DFT results

Compound, Space group, Case, Functional, Electronic DOS in a window of about ±0.2 eV centered on the Fermi energy [states/eV per atom]
InZnZr4N2, "P-6m2, #187", using the Ti4ZnInN2 cell parameters, HSE06, 0.246